RbTlCdSe3 (space group Cc, #9)
functional: r2SCAN+rVV10
modulus of rigidity: 10 GPa
elastic modulus: 26 GPa

Tl4(TeO3)3 (01-12) (space group R3, #146)
functional: r²SCAN
surface energy γ: 0.3 J m-2

ordered Cd0.5Zn0.5Sb2 (space group F222, #22)
functional: HSE
computed smallest direct band-gap energy Eg,dir: 0.59 eV

V2Mo3H (103) (space group I-4m2, #119)
functional: GGA-PBEsol
surface energy γ: 3.0 J m-2

γ-Bi2MoO6
functional: r2SCANh
enthalpy of formation: -1.7 eV/atom

Cu(CO)(PF6) (space group P213, #198), (211) surface
functional: r2SCAN+U+rVV10
remark: perhaps lowered by a distortion
surface energy γ: 0.1 J m-2

LiTi6C5O2 (space group R-3m, #166)
functional: r²SCAN
modulus of rigidity: 144 GPa
elastic modulus: 352 GPa

Ca3Pd2O6 (space group C2/c, #15)
functional: r2SCAN with the gap of HSE06, with independent particles
imaginary refractive index k of the film at 193 nm: 1.06
film refractive index at 193 nm: 2.26